Calculated properties

HSE06@PBE run on Nb2TaNa3O9 in P-3m1 finished: computed E_g^dir = 3.865 eV
revPBE run on PtPdS2 in P-3m1 finished: volume per atom = 17.2 Å^3/atom
rev-vdW-DF2 run on CuInClBr in Amm2 finished: formation energy per atom = -0.54 eV/atom
DFT (PBEsol) run on WReO6, sheet, -0.5% biaxial strain in its plane (remark: doubtful) finished: work function Φ = 6.68 eV
GW (G0W0@PBE) run on ordered GaSe0.25S0.75 in P3m1 finished: computed E_gap = 2.22 eV
DFT (PBEsol) run on Fe6Ru in C2/m, -1.5% uniaxial strain along [010] finished: volume per atom = 11.4 Å^3/atom
optB88-vdW run on Cd4SSeTe2 in Pm (remark: doubtful: the gap is so narrow that the bands may be crossed or inverted) finished: computed E_g^dir = 0.059 eV
DFT (PBE) run on Hf3WO8 in Cmmm, -1% biaxial strain in the (001) plane finished: longest Hf–neighbour distance in the first coordination sphere = 2.114 Å, perpendicular strain ε_⊥ along the (001) normal = 0.904 %
DFT-LDA run on ordered Ta0.75Nb0.25Se2, nanosheet finished: work function Φ = 5.10 eV
r2SCAN+rVV10 run on orthorhombic PbCsBr3 finished: electron band mass = 0.70 m_e
DFT (PBE) run on ordered Ga0.5Al0.5Sb in Cm finished: density of states within about 0.2 eV of the Fermi energy = 0.398 states/eV per atom, mean magnitude of the group velocity on the Fermi surface = 9.234 10⁵ m/s
SevenNet-0 (machine-learned potential) run on PdBi in Cmc21, +1.5% uniaxial strain along [100], other dimensions held finished: strain energy = 1.707 meV per atom, uniaxial normal stress (compression negative) = 1.608 GPa
DFT (PBE) run on HgMn8Ta3 in Cm finished: formation energy per atom = -0.06 eV/atom
DFT (PBEsol) run on AuK2As in Cmcm, +2% biaxial strain in the (001) plane (remark: doubtful) finished: ε_s = 14.0
PW91 run on MgKP in P4/nmm finished: volume per atom = 25.5 Å^3/atom
SCAN run on HgPb2Se3 in P-3m1 finished: density of states within about 0.4 eV of the Fermi energy = 0.566 states/eV per atom